Relaxed structures from a DFT study of AlH adsorbed on Al/Cu-terminated η2-CuAl(001) (axes b < c < a)

They can include metastable forms and reference structures, such as a clean host or a free molecule. Learned potentials proposed many of the starting structures, and made any amorphous part.

A slab (Al61Cu55H), relaxed in rev-vdW-DF2 with the first 80 atoms held:
117
Lattice="11.861 0 0 -5.7262 10.3872 0 0 0 27.5" pbc="T T F"
Al 3.222 1.439 6
Cu 5.719 1.651 6.026
Al -0.295 3.516 6
Cu 2.202 3.728 6.026
Al 8.048 5.594 6
Cu -1.315 5.806 6.026
Al 4.531 7.671 6
Cu 7.028 7.883 6.026
Al 1.013 9.749 6
Cu 3.511 9.961 6.026
Al 8.217 1.863 6.053
Al 4.699 3.94 6.053
Al 1.182 6.018 6.053
Al -2.335 8.095 6.053
Al 6.008 10.173 6.053
Cu 1.074 1.818 7.314
Cu 9.417 3.895 7.314
Cu 5.9 5.973 7.314
Cu 2.382 8.05 7.314
Cu -1.135 10.128 7.314
Cu 10.333 1.429 7.399
Cu 6.815 3.507 7.399
Cu 3.298 5.584 7.399
Cu -0.219 7.662 7.399
Cu -3.737 9.739 7.399
Al 5.745 1.694 8.638
Al 2.228 3.772 8.638
Al -1.29 5.849 8.638
Al 7.054 7.926 8.638
Al 3.536 10.004 8.638
Al 2.954 0.985 8.86
Al -0.563 3.063 8.86
Al 7.78 5.14 8.86
Al 4.263 7.217 8.86
Al 0.745 9.295 8.86
Al 0.163 0.276 9.083
Al 8.507 2.353 9.083
Al 4.989 4.431 9.083
Al 1.472 6.508 9.083
Al -2.046 8.586 9.083
Cu 7.436 0.541 10.321
Cu 3.919 2.618 10.321
Cu 0.401 4.696 10.321
Cu -3.116 6.773 10.321
Cu 5.227 8.851 10.321
Cu 4.834 0.152 10.406
Cu 1.317 2.229 10.406
Cu -2.201 4.307 10.406
Cu 6.143 6.384 10.406
Cu 2.625 8.462 10.406
Al 9.552 0.107 11.668
Cu 0.189 0.319 11.694
Al 2.686 0.531 11.72
Al 6.035 2.185 11.668
Cu 8.532 2.397 11.694
Al -0.832 2.608 11.72
Al 2.517 4.262 11.668
Cu 5.015 4.474 11.694
Al 7.512 4.686 11.72
Al -1 6.34 11.668
Cu 1.497 6.551 11.694
Al 3.995 6.763 11.72
Al -4.518 8.417 11.668
Cu -2.02 8.629 11.694
Al 0.477 8.841 11.72
Cu 7.404 0.486 12.982
Cu 3.886 2.564 12.982
Cu 0.369 4.641 12.982
Cu -3.148 6.718 12.982
Cu 5.195 8.796 12.982
Cu 4.802 0.097 13.067
Cu 1.284 2.175 13.067
Cu -2.233 4.252 13.067
Cu 6.111 6.33 13.067
Cu 2.593 8.407 13.067
Al 0.214 0.362 14.305
Al 8.557 2.44 14.305
Al 5.04 4.517 14.305
Al 1.523 6.595 14.305
Al -1.995 8.672 14.305
Al 2.263 3.842 14.529
Al -1.251 5.909 14.532
Al 7.086 8.006 14.511
Al 3.575 10.077 14.525
Al 5.759 1.712 14.594
Al 2.942 1.035 14.731
Al -0.536 3.106 14.743
Al 0.793 9.321 14.746
Al 7.8 5.205 14.77
Al 4.298 7.267 14.754
Cu 6.762 3.37 16.021
Cu 10.231 1.3 16.076
Cu 4.175 3.033 16.115
Cu 3.233 5.436 16.084
Cu -0.317 7.517 16.074
Cu -3.823 9.59 16.065
Cu 7.665 0.985 16.154
Cu 0.658 5.135 16.17
Cu -2.873 7.194 16.18
Cu 5.472 9.293 16.155
Al 0.578 0.986 17.115
Al 1.894 7.234 17.102
Al -1.617 9.325 17.124
Cu 3.036 1.139 17.222
Cu -0.458 3.212 17.242
Cu 0.831 9.451 17.237
Al 2.02 3.389 17.311
Al 5.362 5.124 17.31
Cu 7.83 5.275 17.302
Al -1.561 5.404 17.288
Cu 4.343 7.387 17.256
Al 6.796 7.528 17.275
Al 3.302 9.649 17.318
Al 8.93 2.973 17.371
Al 5.521 1.348 17.546
Al 6.649 3.328 18.808
H 8.284 2.71 18.991

A slab (Al61Cu55H), relaxed in rev-vdW-DF2 with the first 80 atoms held:
117
Lattice="11.861 0 0 -5.7262 10.3872 0 0 0 27.5" pbc="T T F"
Al 3.222 1.439 6
Cu 5.719 1.651 6.026
Al -0.295 3.516 6
Cu 2.202 3.728 6.026
Al 8.048 5.594 6
Cu -1.315 5.806 6.026
Al 4.531 7.671 6
Cu 7.028 7.883 6.026
Al 1.013 9.749 6
Cu 3.511 9.961 6.026
Al 8.217 1.863 6.053
Al 4.699 3.94 6.053
Al 1.182 6.018 6.053
Al -2.335 8.095 6.053
Al 6.008 10.173 6.053
Cu 1.074 1.818 7.314
Cu 9.417 3.895 7.314
Cu 5.9 5.973 7.314
Cu 2.382 8.05 7.314
Cu -1.135 10.128 7.314
Cu 10.333 1.429 7.399
Cu 6.815 3.507 7.399
Cu 3.298 5.584 7.399
Cu -0.219 7.662 7.399
Cu -3.737 9.739 7.399
Al 5.745 1.694 8.638
Al 2.228 3.772 8.638
Al -1.29 5.849 8.638
Al 7.054 7.926 8.638
Al 3.536 10.004 8.638
Al 2.954 0.985 8.86
Al -0.563 3.063 8.86
Al 7.78 5.14 8.86
Al 4.263 7.217 8.86
Al 0.745 9.295 8.86
Al 0.163 0.276 9.083
Al 8.507 2.353 9.083
Al 4.989 4.431 9.083
Al 1.472 6.508 9.083
Al -2.046 8.586 9.083
Cu 7.436 0.541 10.321
Cu 3.919 2.618 10.321
Cu 0.401 4.696 10.321
Cu -3.116 6.773 10.321
Cu 5.227 8.851 10.321
Cu 4.834 0.152 10.406
Cu 1.317 2.229 10.406
Cu -2.201 4.307 10.406
Cu 6.143 6.384 10.406
Cu 2.625 8.462 10.406
Al 9.552 0.107 11.668
Cu 0.189 0.319 11.694
Al 2.686 0.531 11.72
Al 6.035 2.185 11.668
Cu 8.532 2.397 11.694
Al -0.832 2.608 11.72
Al 2.517 4.262 11.668
Cu 5.015 4.474 11.694
Al 7.512 4.686 11.72
Al -1 6.34 11.668
Cu 1.497 6.551 11.694
Al 3.995 6.763 11.72
Al -4.518 8.417 11.668
Cu -2.02 8.629 11.694
Al 0.477 8.841 11.72
Cu 7.404 0.486 12.982
Cu 3.886 2.564 12.982
Cu 0.369 4.641 12.982
Cu -3.148 6.718 12.982
Cu 5.195 8.796 12.982
Cu 4.802 0.097 13.067
Cu 1.284 2.175 13.067
Cu -2.233 4.252 13.067
Cu 6.111 6.33 13.067
Cu 2.593 8.407 13.067
Al 0.214 0.362 14.305
Al 8.557 2.44 14.305
Al 5.04 4.517 14.305
Al 1.523 6.595 14.305
Al -1.995 8.672 14.305
Al 5.787 1.763 14.526
Al 2.268 3.84 14.535
Al -1.25 5.919 14.526
Al 7.09 7.94 14.585
Al 3.531 10.042 14.585
Al 2.98 1.045 14.749
Al -0.524 3.114 14.749
Al 7.831 5.155 14.735
Al 0.734 9.347 14.735
Al 4.287 7.258 14.771
Cu 10.293 1.286 16.02
Cu 5.455 9.236 15.995
Cu -3.843 9.636 16.02
Cu 6.726 3.366 16.067
Cu 3.22 5.451 16.091
Cu -0.299 7.515 16.067
Cu 7.7 0.983 16.188
Cu 4.162 3.055 16.178
Cu 0.667 5.12 16.178
Cu -2.857 7.218 16.188
Al 8.933 3.04 17.116
Al 5.43 5.18 17.119
Al 1.915 7.256 17.119
Al -1.65 9.291 17.116
Cu 7.879 5.292 17.231
Cu 0.831 9.455 17.231
Cu 3.008 1.115 17.253
Al 5.498 1.304 17.296
Cu -0.475 3.173 17.253
Al 1.946 3.296 17.274
Al -1.512 5.444 17.296
Cu 4.376 7.409 17.306
Al 6.903 7.605 17.478
Al 3.328 9.717 17.478
Al 0.455 0.77 17.573
Al 5.46 9.245 19.004
H 5.252 8.892 20.555

A slab (Al61Cu55H), relaxed in rev-vdW-DF2 with the first 80 atoms held:
117
Lattice="11.861 0 0 -5.7262 10.3872 0 0 0 27.5" pbc="T T F"
Al 3.222 1.439 6
Cu 5.719 1.651 6.026
Al -0.295 3.516 6
Cu 2.202 3.728 6.026
Al 8.048 5.594 6
Cu -1.315 5.806 6.026
Al 4.531 7.671 6
Cu 7.028 7.883 6.026
Al 1.013 9.749 6
Cu 3.511 9.961 6.026
Al 8.217 1.863 6.053
Al 4.699 3.94 6.053
Al 1.182 6.018 6.053
Al -2.335 8.095 6.053
Al 6.008 10.173 6.053
Cu 1.074 1.818 7.314
Cu 9.417 3.895 7.314
Cu 5.9 5.973 7.314
Cu 2.382 8.05 7.314
Cu -1.135 10.128 7.314
Cu 10.333 1.429 7.399
Cu 6.815 3.507 7.399
Cu 3.298 5.584 7.399
Cu -0.219 7.662 7.399
Cu -3.737 9.739 7.399
Al 5.745 1.694 8.638
Al 2.228 3.772 8.638
Al -1.29 5.849 8.638
Al 7.054 7.926 8.638
Al 3.536 10.004 8.638
Al 2.954 0.985 8.86
Al -0.563 3.063 8.86
Al 7.78 5.14 8.86
Al 4.263 7.217 8.86
Al 0.745 9.295 8.86
Al 0.163 0.276 9.083
Al 8.507 2.353 9.083
Al 4.989 4.431 9.083
Al 1.472 6.508 9.083
Al -2.046 8.586 9.083
Cu 7.436 0.541 10.321
Cu 3.919 2.618 10.321
Cu 0.401 4.696 10.321
Cu -3.116 6.773 10.321
Cu 5.227 8.851 10.321
Cu 4.834 0.152 10.406
Cu 1.317 2.229 10.406
Cu -2.201 4.307 10.406
Cu 6.143 6.384 10.406
Cu 2.625 8.462 10.406
Al 9.552 0.107 11.668
Cu 0.189 0.319 11.694
Al 2.686 0.531 11.72
Al 6.035 2.185 11.668
Cu 8.532 2.397 11.694
Al -0.832 2.608 11.72
Al 2.517 4.262 11.668
Cu 5.015 4.474 11.694
Al 7.512 4.686 11.72
Al -1 6.34 11.668
Cu 1.497 6.551 11.694
Al 3.995 6.763 11.72
Al -4.518 8.417 11.668
Cu -2.02 8.629 11.694
Al 0.477 8.841 11.72
Cu 7.404 0.486 12.982
Cu 3.886 2.564 12.982
Cu 0.369 4.641 12.982
Cu -3.148 6.718 12.982
Cu 5.195 8.796 12.982
Cu 4.802 0.097 13.067
Cu 1.284 2.175 13.067
Cu -2.233 4.252 13.067
Cu 6.111 6.33 13.067
Cu 2.593 8.407 13.067
Al 0.214 0.362 14.305
Al 8.557 2.44 14.305
Al 5.04 4.517 14.305
Al 1.523 6.595 14.305
Al -1.995 8.672 14.305
Al 5.783 1.766 14.521
Al 2.259 3.825 14.546
Al -1.245 5.916 14.521
Al 7.092 7.99 14.527
Al 3.574 10.067 14.526
Al 2.999 1.01 14.734
Al -0.563 3.113 14.734
Al 7.804 5.19 14.743
Al 0.777 9.34 14.743
Al 4.29 7.265 14.779
Cu 3.215 5.444 16.025
Cu 10.251 1.28 16.066
Cu 4.154 3.051 16.145
Cu 6.716 3.378 16.065
Cu 0.666 5.111 16.145
Cu -0.285 7.512 16.065
Cu -3.828 9.596 16.065
Cu 7.682 0.975 16.151
Cu -2.855 7.198 16.152
Cu 5.48 9.278 16.194
Al 0.595 1.007 17.139
Al 8.922 3.062 17.108
Al -1.626 9.291 17.109
Cu 3.043 1.132 17.226
Cu -0.478 3.212 17.226
Cu 7.873 5.282 17.243
Cu 0.825 9.445 17.243
Al 5.51 1.327 17.309
Al -1.498 5.466 17.31
Cu 4.335 7.34 17.292
Al 6.803 7.476 17.272
Al 3.263 9.567 17.271
Al 5.389 4.99 17.427
Al 1.767 7.128 17.428
Al 2.027 3.431 17.457
Al 3.314 5.613 18.907
H 2.425 4.11 19.009
